Computed values

According to r2SCAN with a full core hole, an O atom (neighbours Ga at 1.80 Å (which has 4 O), Zn at 1.99 Å (4 O), In at 2.16 Å (6 O)) in amorphous InGaZnO4 (cooled at 3 K/ps) (defect-free, quenched sample 2, 1 eV broadening, energy scale calibrated to ZnO's measured peak) (remark: not checked against measurements; a learned potential made the glass) has a peak cross-section of the O K-edge absorption (1st of 3 peaks) of 1.17 Mb, a peak cross-section of the O K-edge absorption (2nd of 3 peaks) of 0.82 Mb and a peak cross-section of the O K-edge absorption (3rd of 3 peaks) of 0.41 Mb.